First-principles data

| compound | space group | case | functional | remark | result |
|---|---|---|---|---|---|
| In₇GaGeP₇ | P1 | close pair | r2SCAN meta-GGA | - | energy of the pair relative to the two isolated defects -0.433 eV |
| Sc₂TeSe | R3m | - | PET-OMAD-S (machine-learned potential) | - | E_form -1.48 eV/atom |
| Sc3In5 | Cmmm | neutral In vacancy (site 3 of 3), 32-atom cell, In-rich | r2SCAN meta-GGA | - | formation energy 1.61 eV |
| Sn₂Ge₃SeTe₄ | R3m | (112̄0) face, 8.7 Å film | r2SCAN meta-GGA | - | theoretical E_g^dir 1.026 eV |
| La₂RhSe | R3̄m | chlorine on the selenium site, 1 in 7 | r2SCAN meta-GGA | - | substitutional energy -0.01 eV |
| Ti₂Nb₃N₅ | C2/m | (001) face, 19.4 Å film | r2SCAN meta-GGA | - | density of states within about 0.2 eV of the Fermi energy 0.372 states/eV per atom |
| stannite-type Cu₂HgSnTe₄ | - | platinum on the mercury site, 1 in 4 | r2SCAN meta-GGA | - | lattice constant a 6.207 Å; c-axis length 12.33 Å; average distance from the dopant site to its 4 nearest neighbors 2.610 Å; atomic volume change ΔΩ/Ω_0 -1.979 % |
| RuZn₄ | I4/m | (110) face, 8.8 Å film | rev-vdW-DF2 | - | theoretical band gap 0.00 eV |
| Ni₅Cu₂Ga | I4/mmm | neutral vacant gallium site, 32-atom cell | DFT (PBEsol) | - | density of states within about 0.4 eV of the Fermi energy 1.135 states/eV per atom; spin polarisation of the electronic states near the Fermi level -30.68 %; net spin magnetisation per cell 6.351 μB; maximum local spin moment 0.444 μB |
| CaF2-type platinum dialuminide | - | - | HSE03 | - | density of states within about 0.4 eV of the Fermi energy 0.342 states/eV per atom |
| WRh₃ | P6₃/mmc | rhenium on the tungsten site, 25% Re | HSE06 hybrid DFT | - | density of states within about 0.4 eV of the Fermi energy 0.588 states/eV per atom |
| HfZr₄Zn | P4/mmm | - | MS-PBEl | - | theoretical band gap 0.00 eV |
| PdAl₅ | I4/mcm | tin on the aluminum site (9-fold site), 1 in 40 | BEEF-vdW | - | substitutional energy 0.44 eV |
| YCrO3 | Pnma | (001) surface, 10.4 Å film | r2SCAN meta-GGA | not the ground state | maximum local spin moment 2.822 μB |
| MgAgF₄ | P2₁/c | (001) face, 5.4 Å film | HSE06 hybrid DFT | - | density of states within about 0.2 eV of the Fermi energy 0.633 states/eV per atom |
| Ba₂N (dibarium nitride) | R3̄m | (112̄0) face, 9.9 Å film | r2SCAN meta-GGA | - | density of states within about 0.2 eV of the Fermi energy 0.408 states/eV per atom |
| Rh₂Cu₂Zn₃ | R3̄m | (0001) face, 18.1 Å film | HSE06 hybrid DFT | - | electron work function 4.50 eV |
| MnPdTe₂ | R3m | - | HSE06 hybrid DFT | - | net spin moment 0.97 μ_B/atom |
| In₆AlN₇ | R3m | - | HSE06 hybrid DFT | - | theoretical widest band gap in the vicinity of the Fermi level 0.833 eV; theoretical electronic gap between occupied and empty levels 0.833 eV |
| CaY₂Ag₆ | P6/mmm | neutral hydrogen interstitial defect, 27-atom cell | r2SCAN meta-GGA | - | largest host-atom relaxation distance 0.239 Å |
| Ta₂Ge | I4/mcm | (101) face, 6.0 Å film | r2SCAN+D3(BJ) | - | surface energy σ 2.69 J m⁻² |
| Fe₃Co₄Ge₂ | P3̄m1 | gallium on the germanium site, 1 in 8 | r2SCAN meta-GGA | - | lattice constant a 4.018 Å; c-axis length 7.479 Å; average distance from the dopant site to its 8 nearest neighbors 2.492 Å; atomic volume change ΔΩ/Ω_0 0.019 % |
| In₅Ga₃As₈ | Pm | neutral vacant gallium site (site 1 of 3), 32-atom cell, from the pure elements | PET-OMat-S (machine-learned potential) | - | formation energy 2.89 eV |
| In₂Al₃P₃Sb₂ | R3m | magnesium on the indium site (next to 1 P and 3 Sb), 1 in 8 | DFT (PBEsol) | - | substitutional energy -0.72 eV |
| MgY₂O₄ | Imma | strontium on the yttrium site (6-fold site), 1 in 8 | SOGGA11 | - | net spin magnetisation per cell 0.979 μB; maximum local spin moment 0.125 μB |
| ZrV₄Ru₅ | P4/mmm | (110) face, 8.4 Å film | r2SCAN meta-GGA | - | electron work function 4.57 eV |
| Ba₂SrGa | P4/mmm | rubidium on the barium site, 1 in 16 | r2SCAN+SOC | doubtful: it includes the strain energy of another functional's geometry | substitutional energy 0.94 eV |
| Pd₃Te₂ | Ibam | (010) face, 21.9 Å film | HSE12 | - | density of states within about 0.2 eV of the Fermi energy 0.445 states/eV per atom |
| alpha-silver gallium oxide | R3̄m | chromium on the gallium site, 1 in 7 | DFT (PBEsol) | - | net spin magnetisation per cell 3 μB; maximum local spin moment 2.771 μB |
| MoNbSe₄ | Pmma | - | BEEF-vdW | - | E_form -0.72 eV/atom |
| Sc5RuPd4 | P4/mmm | (110) surface, 9.1 Å film | vdW-DF-C09 | - | electron work function 3.36 eV |
| La₂ScRh₄P₃ | P4̄m2 | antimony on the phosphorus site (8-fold site), 1 in 12 | DFT (PBEsol) | - | substitutional energy 0.59 eV |